DFT results

With r²SCAN, we obtain for the (110) surface of Sc2CoZn in P4/mmm a surface energy γ of 1.59 J/m^2.

Calculations on the (110) surface of Ta3Al in Pm-3n with r²SCAN yield a surface energy γ of 2.47 J/m^2.

Calculations on the (021) surface of WMo in Cmmm with PBEsol yield a surface energy γ of 3.79 J/m^2.

With r²SCAN, we obtain for the (010) surface of KCuHfS3 in Cmcm a surface energy γ of 0.33 J/m^2.

With r²SCAN, we obtain for the Sr2ZnTeO6(2 0 -1) surface in C2/m, No. 12 (remark: perhaps lowered by a distortion) a surface energy γ of 1.12 J/m^2.

Calculations on the (321) surface of ReSi in P213 with r²SCAN yield a surface energy γ of 2.65 J/m^2.

Calculations on the BiInSe3(0001) surface in R3m, No. 160 with r²SCAN+rVV10 yield a surface energy γ of 0.16 J/m^2.

Calculations on the Co3GaSnS2(0001) surface in R-3m, No. 166 (treated as non-magnetic) with r²SCAN+rVV10 yield a surface energy γ of 1.03 J/m^2.

Calculations on the HfTi2O6(3 1 1) surface in Pbcn, No. 60 with r²SCAN+rVV10 yield a surface energy γ of 1.43 J/m^2.

Calculations on the Pd5TlS(1 1 2) surface in P4/mmm, No. 123 with r²SCAN yield a surface energy γ of 0.96 J/m^2.

With r²SCAN, we obtain for the Sr4Nb5O15(1 0 0) surface in C2/m, No. 12 a surface energy γ of 1.43 J/m^2.

With r²SCAN, we obtain for the ilmenite CdTiO3(01-12) surface in R-3, No. 148 a surface energy γ of 1.05 J/m^2.

With r²SCAN, we obtain for the C6H5N3(0 1 0) surface in Pna21, No. 33 a surface energy γ of 0.08 J/m^2.

With r²SCAN, we obtain for the ordered Cd0.25Zn0.75O(2 1 0) surface in Pmn21, No. 31 a surface energy γ of 1.02 J/m^2.

Calculations on the Y4Ti3SnO14(10-11) surface in R-3m, No. 166 with r²SCAN yield a surface energy γ of 1.31 J/m^2.

Calculations on the ordered Hf0.5Ti0.5B2(0001) surface in P6/mmm, No. 191 with r²SCAN yield a surface energy γ of 4.13 J/m^2.

Calculations on the (110) surface of V6MnSi in Pm-3 with r²SCAN yield a surface energy γ of 2.88 J/m^2.

With r²SCAN+rVV10, we obtain for the AlS(11-20) surface in R3m, No. 160 a surface energy γ of 1.01 J/m^2.

Calculations on the Hf2Zr8MnSb5(0 0 1) surface in I422, No. 97 with r²SCAN yield a surface energy γ of 1.50 J/m^2.

With r²SCAN, we obtain for the (11-20) surface of Zr5BSb3 in P63/mcm a surface energy γ of 1.31 J/m^2.

Calculations on the hexagonal Sb2Te(01-12) surface in P-3m1, No. 164 with vdW-DF3-opt2 yield a surface energy γ of 0.46 J/m^2.

Calculations on the Ta7Ru6B8(12-31) surface in P6/m, No. 175 with r²SCAN+rVV10 yield a surface energy γ of 3.26 J/m^2.

Calculations on the AgZn2BO4(1 1 0) surface in I-42m, No. 121 with r²SCAN+rVV10 yield a surface energy γ of 1.17 J/m^2.

With r²SCAN, we obtain for the MoSI(1 0 0) surface in F-43m, No. 216 a surface energy γ of 0.28 J/m^2.